r2SCAN run on Pb6STe5 (space group C2/m), biaxially strained by -2% in the (010) plane finished: mean electron mass = 0.15 electron masses